First-principles data

| compound | system | theory | quadrupole coupling eQVzz/h of ⁷³Ge [MHz] | net spin on the atom (in its Voronoi cell) [electrons] |
|---|---|---|---|---|
| tetragonal GeO$_2$ | Zn incorporated on the Ge sublattice, charge -1, spin 1/2, about D2h symmetry, nucleus: Ge with 6 O at 1.87 to 1.91 Å, 5.74 Å from the atom with the most spin, mean of 2 alike | DD-PBE0 on HSE06 geometries | 18.3 | 0.000 |